Calculated properties

| crystal | space group | theory | remark | formation energy [eV/atom] |
|---|---|---|---|---|
| CdZn3S2Se2 | Cmm2 | DFT (PBEsol) | - | -0.68 |
| Sn3Ge12Pb | P3m1 | SCAN+rVV10 | - | 0.10 |
| TiNb4Mo5 | P4/mmm | RPA@r2SCAN | - | -0.09 |
| Co5CuIn6 | Cmmm | DFT (PBEsol) | - | 0.10 |
| NbNi8 | I4/mmm | BEEF-vdW | doubtful: it includes the strain energy of another functional's geometry | -0.11 |
| C18H10F2N2Se4 | P-1 | r2SCAN-L | doubtful: it includes the strain energy of another functional's geometry | -0.09 |
| TaTi5 | P6/mmm | optB88-vdW | doubtful: it includes the strain energy of another functional's geometry | 0.03 |
| In2Au4SbBi | Cmme | PET-MAD-S 1.6 (machine-learned potential) | - | -0.07 |
| Zn4Pb3Se3Te4 | R3m | PET-MAD-S 1.6 (machine-learned potential) | - | -0.51 |
| LiAlZr2O6 | Pmm2 | DFT (r2SCAN) | - | -3.10 |
| WSb4 | C2/c | hybrid DFT (HSE06) | doubtful: it includes the strain energy of another functional's geometry | 0.30 |
| Ti2SiPTe2 | P-4m2 | r2SCAN+D3(BJ) | - | -0.82 |
| WRh3 | Pm-3m | DFT (PBEsol) | - | -0.25 |
| CaMnF6 | P312 | DFT (PBEsol) | - | -2.93 |
| MnIr2Sn | Fm-3m | DFT (PBEsol) | - | -0.10 |
| La2Ir | R-3m | vdW-DF-C09 | doubtful: it includes the strain energy of another functional's geometry | -0.47 |